{"compound": "ZrCu2Ga", "space_group": "Fm-3m", "system": "-2.25% uniaxial strain along [111], other dimensions held", "method": "PBEsol", "density of states within about 0.2 eV of the Fermi level [states/eV per atom]": 0.292, "mean Fermi velocity [10⁵ m/s]": 7.489, "energy relative to the unstrained cell [meV/atom]": 5.613, "uniaxial stress, positive in tension [GPa]": -5.870}
{"compound": "RhCu8", "space_group": "#139", "method": "BEEF-vdW", "density of states within about 0.2 eV of the Fermi level [states/eV per atom]": 0.432}
{"compound": "Ir2AlGa", "space_group": "#225", "method": "HSE06", "density of states within about 0.2 eV of the Fermi level [states/eV per atom]": 0.178, "mean Fermi velocity [10⁵ m/s]": 5.830}
{"compound": "HfGa2", "space_group": "#191", "method": "rev-vdW-DF2", "density of states within about 0.2 eV of the Fermi level [states/eV per atom]": 0.170, "mean Fermi velocity [10⁵ m/s]": 4.950}
{"compound": "Zr2NbVN4", "space_group": "#25", "method": "r²SCAN", "density of states within about 0.2 eV of the Fermi level [states/eV per atom]": 0.533}
{"compound": "Sr2Cu2Zn", "space_group": "Immm", "method": "BEEF-vdW", "density of states within about 0.2 eV of the Fermi level [states/eV per atom]": 0.510}
{"compound": "CsCdSb", "space_group": "#129", "method": "PBEsol", "density of states within about 0.2 eV of the Fermi level [states/eV per atom]": 0.108, "shear modulus (Hill average) [GPa]": 10.41, "Young's modulus (Hill average) [GPa]": 26.36, "elastic constant C11 [GPa]": 41.73, "elastic constant C12 [GPa]": 8.96, "elastic constant C13 [GPa]": 11.53}
{"compound": "TaCrC", "space_group": "#156", "method": "r2SCAN+SOC", "density of states within about 0.2 eV of the Fermi level [states/eV per atom]": 0.428, "mean Fermi velocity [10⁵ m/s]": 3.999}
{"compound": "LiRhPdZn", "space_group": "#216", "method": "SCAN+rVV10", "density of states within about 0.2 eV of the Fermi level [states/eV per atom]": 0.484, "mean Fermi velocity [10⁵ m/s]": 6.111}
{"compound": "La2ZnO2", "space_group": "#139", "method": "r²SCAN", "density of states within about 0.2 eV of the Fermi level [states/eV per atom]": 0.507, "Drude plasma energy (mean over directions) [eV]": 3.447, "Drude plasma energy (in the basal plane) [eV]": 4.055, "Drude plasma energy (along c) [eV]": 1.663, "resistivity times mean free path, ρλ (mean over directions) [10⁻¹⁶ Ω m²]": 21.53, "resistivity times mean free path, ρλ (in the basal plane) [10⁻¹⁶ Ω m²]": 16.01}
{"compound": "AgCu", "space_group": "P4/nmm", "method": "PBEsol", "density of states within about 0.2 eV of the Fermi level [states/eV per atom]": 0.278, "shear modulus (Hill average) [GPa]": 41.52, "Young's modulus (Hill average) [GPa]": 113.1, "elastic constant C11 [GPa]": 198.7, "elastic constant C12 [GPa]": 91.78, "elastic constant C13 [GPa]": 124.7}
{"compound": "ZrTa3Al2C2", "space_group": "#156", "method": "optB88-vdW", "density of states within about 0.2 eV of the Fermi level [states/eV per atom]": 0.356}